Simulation summary

PET-OMat-S (machine-learned potential) gives IrMnMoTa (space group #216) a compression modulus of 210 GPa.

HSE predicts that Ge<sub>4</sub>Si<sub>3</sub>Sn<sub>3</sub> (space group #44) (+1.5% (001) biaxial strain) has a cell volume per atom of 26 Å3/atom.

optB88-vdW predicts that BiSSc<sub>2</sub> (space group #166) has a cell volume per atom of 22 Å3/atom.

GFN1-xTB (tight binding) gives SSeZr (space group #115) ([100] axis strained uniaxially by -0.5%) a computed band-gap energy of 0.5 eV. When SSeZr (P-3m1) is measured, the band gap is 1.46 eV (single crystal, n-type, approximate).

HSE predicts that Al<sub>5</sub>As<sub>4</sub>In<sub>2</sub>P<sub>3</sub> (space group #160) (at 1 GPa) has a computed minimum direct band gap of 1.938 eV.

DD-RSH-CAM predicts that P<sub>4</sub>Sn<sub>3</sub> (space group #215) (+0.8% (111) biaxial strain) has a computed band-gap energy of 1.4 eV.

LDA+SOC gives chromium trifluoride (space group #221) a DOS within ~0.2 eV of E<sub>F</sub> of 0.656 states/eV per atom, a maximum local spin moment of 3.092 μ_B and a maximum absolute local orbital moment of 0.109 μ_B. In experiments on CrF3 (rhombohedral VF3 type, R-3c), the ordered moment is 3 μB (for Cr, neutron diffraction).

GGA-PBEsol gives LiSeAsS (space group Cm) (+1% biaxial strain in the (100) plane, other dimensions held) a CBM effective mass of 0.10 m_0.

vdW-DF-C09 gives antiperovskite Co<sub>3</sub>CuN a heat of formation of -0.1 eV per atom.

HSE gives B<sub>4</sub>Co<sub>2</sub>Mn (space group #71) a net spin moment of 0.5 μB per atom.

rev-vdW-DF2 predicts that Al<sub>2</sub>BrI (space group #12) has a cell volume per atom of 36 Å3/atom.

GGA-PBEsol gives Mn<sub>2</sub>C (space group Pnnm, No. 58) (spin spiral with a rotation angle of 90°) a cell volume per atom of 9 Å3/atom.

r²SCAN predicts that Ag<sub>3</sub>GaSn<sub>4</sub>Sr<sub>2</sub> (space group #115) has a cell volume per atom of 25 Å3/atom.

PET-OMAD-S (machine-learned potential) predicts that Se<sub>4</sub>WZn (space group #9) has a cell volume per atom of 22 Å3/atom.

DFT-LDA predicts that C<sub>2</sub>N<sub>2</sub>Te<sub>3</sub> (space group #62) has a CBM effective mass of 0.58 m_0.

r2SCAN+D4 gives tetraphosphorus nonasulfide (space group #14) ([100] axis strained uniaxially by -2%) (remark: doubtful) a CBM effective mass of 1.57 m_0.

PET-OMAD-S (machine-learned potential) predicts that Br<sub>5</sub>STaTl<sub>2</sub> (space group #107) has a heat of formation of -1.0 eV per atom.

DFT-LDA predicts that Ta2V3W (space group R-3m) (-1% biaxial strain in the (11-20) plane) has a computed band-gap energy of 0.0 eV.

r²SCAN gives Cu<sub>3</sub>S<sub>5</sub>SeZn<sub>3</sub> (space group #1) a calculated density of 4.585 g/cc, an average nearest-neighbour interatomic distance of 2.277 Å, a lattice parameter a of 6.478 Å, a lattice parameter b of 6.490 Å, a c of 7.213 Å and an average nearest-neighbor distance at the 4-coordinate Cu site of 2.280 Å.

AM05 gives Al<sub>4</sub>CuGe<sub>2</sub>Y (space group #166) a DOS within ~0.2 eV of E<sub>F</sub> of 0.175 states/eV per atom.

rev-vdW-DF2 predicts that Pt<sub>4</sub>S<sub>10</sub>Sn (space group #12) (at 1.5 GPa) has a CBM effective mass of 0.37 m_0.

GGA-PBEsol predicts that Au<sub>6</sub>InO<sub>8</sub> (space group #225) has a DOS within ~0.4 eV of E<sub>F</sub> of 0.428 states/eV per atom.

r²SCAN predicts that AlCo<sub>2</sub>Cu<sub>5</sub> (space group #166) ([0001] axis strained uniaxially by +1.5%) has a DOS within ~0.2 eV of E<sub>F</sub> of 0.452 states/eV per atom, a spin polarization P close to the Fermi level of -36.56 % and a maximum local spin moment of 1.940 μ_B.

PET-MAD-S 1.6 (machine-learned potential) gives In<sub>2</sub>PdPt<sub>3</sub> (space group #123) (remark: doubtful: the cell is unstable against strain in DFT) a VRH shear modulus G of 41.51 GPa, an E<sub>VRH</sub> of 114.4 GPa, a single-crystal elastic constant C11 of 186.9 GPa, a single-crystal elastic constant C12 of 134.3 GPa, a single-crystal elastic constant C13 of 142.5 GPa and a single-crystal elastic constant C33 of 201.5 GPa.

r2SCAN+D3(BJ) gives C6H12AgN2O8 (space group P-1) a calculated density of 2.201 g/cc, an average nearest-neighbour interatomic distance of 1.156 Å, a lattice parameter a of 4.664 Å, a lattice parameter b of 6.431 Å, a c of 9.096 Å and an average nearest-neighbor distance at the 4-coordinate Ag site of 2.198 Å.

HSE06@PBE predicts that Ge<sub>3</sub>O<sub>8</sub>Sn (space group #12) ([100] axis strained uniaxially by -2%) has a computed band-gap energy of 3.2 eV.

r²SCAN predicts that Co<sub>3</sub>Cu<sub>2</sub>Ni<sub>3</sub> (space group #31) (shear strain of +2.25% between the [010] and [100] directions) has a computed band-gap energy of 0.0 eV.

HSE predicts that As<sub>2</sub>GeO<sub>8</sub>Pb (space group #12) (constrained to the BaGeAs<sub>2</sub>O<sub>8</sub> lattice) has a computed minimum direct band gap of 4.946 eV.

DFT-LDA predicts that Pt<sub>3</sub>SnTe<sub>8</sub> (space group #10) has a DOS within ~0.4 eV of E<sub>F</sub> of 0.377 states/eV per atom.

SCAN+rVV10 gives B2 RuTi (space group #221) ([111] axis strained uniaxially by -1.5%) a reflectance at 589 nm of 59.00 %, a n(589 nm) of 5.858, an extinction coefficient κ (λ = 589 nm) of 3.180, a n(193 nm) of 0.907 and an extinction coefficient κ (λ = 193 nm) of 2.958.

DFT-LDA gives AlRh<sub>4</sub>Ti<sub>5</sub> (space group #123) (constrained to the Ti<sub>5</sub>Mo<sub>4</sub>Al lattice) a DOS within ~0.2 eV of E<sub>F</sub> of 1.320 states/eV per atom.

r2SCAN+rVV10 gives InScN2 (space group P-3m1) a compression modulus of 162 GPa.